Compound  Symmetry  Functional  Volume [Å³/atom]
trigonal Th2PtF2  P-3m1, #164  r²SCAN+rVV10  20.8
trigonal Ta2ZnBa3O9  P-3m1, #164  r2SCAN  13.8